Ca3Cu3Ga8 in Immm, no. 71 / r2SCAN+rVV10 / cell volume per atom 17.6 Å^3/atom
Y6GeS4 in Cmcm, (023) surface / r2SCAN+rVV10 / specific surface energy 1.21 J m⁻²
HfZn8Si7Sb16 in I-4, no. 82 / HSEsol / total magnetic moment per atom 0.00 μB per atom
orthorhombic MgB12C2 / r2SCAN+rVV10 / total magnetic moment per atom 0.00 μB per atom
Y2TeSe in R3m, no. 160 / r2SCAN meta-GGA / elongation of the Wulff shape 1.01 / flatness of the minimum-surface-energy crystal shape 1 / Wulff-averaged surface energy 0.736 J m⁻² / E_form (5 nm NP) -1.644 eV per atom / sphericity of the Wulff shape 0.91
Mn4Fe3Al in Immm, no. 71 / r2SCAN meta-GGA / mass per unit volume 6.63 g/cm3 / energy relative to the most stable decomposition products 60 meV atom⁻¹ / cohesion energy 3.85 eV per atom / total density of states (TDOS) at EF 0.55 per eV per atom
monoclinic LaPt2Ge2 in P21/c, no. 14, (0 0 1)-oriented surface / r2SCAN meta-GGA / specific surface energy 1.15 J m⁻²
RbAu2Bi4 in P42/mnm, no. 136 / r2SCAN+rVV10 / shear elastic modulus 15 GPa / elastic modulus 42 GPa
HgCdTeS in Pna21 / r2SCAN+rVV10 / cell volume per atom 29.6 Å^3/atom
BaW2O6 in C2/m, no. 12, gap: G0W0 / the Bethe-Salpeter equation (on r2SCAN's bands, from G0W0's gap) / theoretical energy of the lowest optically active exciton (with Eg from G0W0) 2.15 eV
BiS2 (bismuth disulfide) in C2/m, no. 12 / r2SCAN+D4 / mass per unit volume 6.24 g/cm3 / energy relative to the most stable decomposition products 13 meV atom⁻¹
wolframite-type zinc tungstate / r2SCAN meta-GGA / mass per unit volume 7.91 g/cm3 / energy relative to the most stable decomposition products -53 meV atom⁻¹ / cohesion energy 5.61 eV per atom [experimental value: density 7.87 g/cm³]
Ti3WC4 in R-3m, no. 166, (01-18)-oriented surface / r2SCAN meta-GGA (remark: on (01−18), with the saddle 0.20 eV below the gas) / r2SCAN activation energy for H2O dissociation from the gas phase 0.00 eV
CdGeN2 in Pna21 / HSE06 hybrid DFT / total magnetic moment per atom 0.00 μB per atom
AlVO3 in R-3, no. 148, (11-23)-oriented surface / r2SCAN meta-GGA / specific surface energy 1.71 J m⁻²
KNa3Ga4Se6 in C2/m / r2SCAN+rVV10 / mass per unit volume 4.14 g/cm3 / energy relative to the most stable decomposition products -11 meV atom⁻¹ / cohesion energy 3.37 eV per atom
Mn2FeSi in F-43m, no. 216 / r2SCAN meta-GGA / average vacancy-set energy 0.98 eV
stannite-type CuZn2GaSe4 / HSE06+D3 / cell volume per atom 21.7 Å^3/atom
Sr2VO4Cl in Pbcm, no. 57, fluorine-on-oxygen substitution (F_O) / the study of a defect in HSE06 (on r2SCAN's structures) / distance of the deepest charge transition level from the closer band edge, calculated with HSE06 2.26 eV / impurity donor depth below the bottom of the conduction band with the HSE06 hybrid functional 2.26 eV
cubic aluminum nitride in F-43m, no. 216 / r2SCAN+rVV10 / surface energy of the most stable (001) termination 4.183 J m⁻²
PbCu2HgSeS3 in Cm, no. 8 / r2SCAN meta-GGA / mass per unit volume 6.43 g/cm3 / energy relative to the most stable decomposition products 95 meV atom⁻¹ / cohesion energy 3.08 eV per atom / total density of states (TDOS) at EF 0.23 per eV per atom
TaO (tantalum monoxide) in Pm-3m, no. 221, neutral oxygen monovacancy (V_O), under oxygen-rich conditions / r2SCAN meta-GGA / formation enthalpy 5.62 eV
V4W5Mo2 in C2/m, no. 12 / r2SCAN meta-GGA / bulk elastic modulus 268 GPa
Y5Co2Au in I4/mcm, no. 140 / r2SCAN meta-GGA / formation enthalpy -0.29 eV per atom